Calculated properties

crystal & space group & functional & result \\
\hline
La2PdInO6 & P21/c & r²SCAN & closest Pd–O contact distance 2.04 Å; closest In–O contact distance 2.10 Å; closest La–O contact distance 2.40 Å \\
C$_{14}$H$_{10}$N$_2$Se & C2/c, #15 & r2SCAN+rVV10 & occupation n_2p per C atom 2.8; occupied C 2p band center relative to the valence band maximum -4.60 eV; occupation n_1s per H atom 0.7; occupied H 1s band center relative to the valence band maximum -5.68 eV; occupation n_2p per N atom 3.4; occupied N 2p band center relative to the valence band maximum -3.48 eV \\
WGdN$_3$ & P2$_1$/m, #11 & r²SCAN & m$_e$* 1.10 m0 \\
TiZrS$_4$ & P-3m1, #164 & r2SCAN+rVV10 & volume 21 Å^3/atom \\
RhRuMnSb & F-43m, #216 & r²SCAN & volume 15 Å^3/atom \\
Pt$_5$Ca$_2$P$_2$ & P4/mmm, #123 & r²SCAN & unscreened Drude plasma energy 2.75 eV; minimum principal-axis bare plasma energy ħω_p,min 2.62 eV; lowest plasmon frequency 13.97 eV; −Re(ε)/Im(ε) at a wavelength of 633 nm 0.25; solar absorptance of an opaque sample 39 %; luminous transmittance of a 10 nm thick film 19 % \\
C$_8$H$_{14}$Br$_2$N$_2$O$_2$ & P2$_1$/c, #14 & r2SCAN+rVV10 shifted to the HSE06 gap & long-wavelength limit of the optical refractive index n$_∞$ 1.66; high-frequency relative permittivity 2.77; RI at 589 nm 1.69; static electronic birefringence 0.171; 589 nm birefringence 0.186; Abbe no. 46 \\
CoMoTaTi & F-43m, #216 & r²SCAN & average QTAIM charge of Ti 1.29 e; average QTAIM charge of Ta 0.62 e; average QTAIM charge of Mo -0.95 e; average QTAIM charge of Co -0.96 e \\
Pt2ZnIn2 & P-3m1 & r²SCAN & interband part of Im ε(ω) at a photon energy of 3 eV 15; interband part of Im ε(ω) at a photon energy of 5 eV 7.1 \\
Ta$_2$CuF$_{12}$ & P-1, #2 & r2SCAN+U+rVV10 & average atomic basin volume of copper from Bader analysis 8.7 Å^3; average atomic basin volume of tantalum from Bader analysis 8.7 Å^3; average atomic basin volume of fluorine from Bader analysis 14.1 Å^3 \\
Ba7Pd(BO3)6 & R-3 & r²SCAN & electron DOS effective mass 30 m0; effective density of states for electrons at T = 300 K 4.1e+21 cm⁻³; CB1–CB2 separation 0.00 eV; hole effective mass 8.9 m0; density-of-states mass m$_d$* for holes 14 m0; valence band effective density of states N$_v$ at 300 K 1.3e+21 cm⁻³ \\
IrFe$_5$Ti$_6$ & Cmmm, #65 & r²SCAN & formation energy per atom -0.4 eV per atom \\
Ba$_2$Te$_3$ & P-1, #2 & r2SCAN+rVV10 & second-order elastic constant C$_{44}$ 11.9 GPa; second-order elastic constant C$_{55}$ 7.3 GPa; second-order elastic constant C$_{66}$ 25.2 GPa; second-order elastic constant C$_{14}$ -2.2 GPa; second-order elastic constant C$_{15}$ 5.4 GPa; second-order elastic constant C$_{16}$ -1.6 GPa \\
Sc$_2$SrO$_4$ & Cmcm, #63 & r²SCAN & K/G 1.80; compressional wave velocity 7.69 km/s; shear wave velocity 4.34 km/s; average sound velocity 4.83 km/s; Debye temperature T$_D$ 618 K; minimum phonon thermal conductivity 1.7 W m⁻¹ K⁻¹ \\
Nb$_6$EuK$_2$F$_{18}$ & R-3, #148 & r²SCAN & occupation n_3p per K atom 6.0; occupied K 3p band center relative to the valence band maximum -15.66 eV; occupation n_5d per Eu atom 0.6; occupied Eu 5d band center relative to the valence band maximum -7.65 eV; occupation n_4f per Eu atom 6.9; occupied Eu 4f band center relative to the valence band maximum -0.17 eV \\
Np$_2$Ba$_2$O$_7$ & Imma, #74 & HSE & theoretical minimum vertical gap between the valence and conduction bands 2.52 eV \\
Al$_2$Pd$_2$MgCa & P-3m1, #164 & r²SCAN & average atomic basin volume of calcium from Bader analysis 15.0 Å^3; average atomic basin volume of magnesium from Bader analysis 5.7 Å^3; average atomic basin volume of palladium from Bader analysis 33.5 Å^3; average atomic basin volume of aluminum from Bader analysis 14.4 Å^3 \\
Zn$_2$Ba$_3$Sb$_4$ & C2/m, #12 & r2SCAN+rVV10 & occupation n_5p per Sb atom 4.5; occupied Sb 5p band center relative to the Fermi level -2.10 eV \\
GaPd$_9$La$_2$ & Cmmm, #65 & r²SCAN & interband part of Im ε(ω) at a photon energy of 0.5 eV 44; interband part of Im ε(ω) at a photon energy of 0.75 eV 35; interband part of Im ε(ω) at a photon energy of 1 eV 37; interband part of Im ε(ω) at a photon energy of 1.25 eV 36; interband part of Im ε(ω) at a photon energy of 1.5 eV 31; interband part of Im ε(ω) at a photon energy of 2 eV 23 \\
GaCu$_2$CaS$_4$ & I-42m, #121 & r²SCAN & main component V$_{zz}$ of the EFG tensor at Ca 0.34 ×10²¹ V/m²; η$_Q$(Ca) 0.00; abs(C$_Q$) for Ca 0.333 MHz; frequency of the uppermost Ca NQR line 0.071 MHz; main component V$_{zz}$ of the EFG tensor at Cu 2.15 ×10²¹ V/m²; η$_Q$(Cu) 0.00 \\
Sn$_3$Pd$_{12}$Mn & P4/mmm, #123 & r²SCAN & occupation n_5p per Sn atom 2.4; occupied Sn 5p band center relative to the Fermi level -4.25 eV \\
Fe$_2$ScB$_2$C & I4/mmm, #139 & r²SCAN & volume 10 Å^3/atom \\
moskvinite YNa$_2$KSi$_6$O$_{15}$ & - & r²SCAN & occupation n_3p per K atom 6.0; occupied K 3p band center relative to the valence band maximum -11.29 eV; occupation n_4d per Y atom 1.1; occupied Y 4d band center relative to the valence band maximum -2.29 eV; occupation n_3p per Si atom 0.9; occupied Si 3p band center relative to the valence band maximum -4.37 eV \\
CrTi$_3$B$_4$ & Pm, #6 & r²SCAN & DOS at the Fermi level 0.38 per eV per atom \\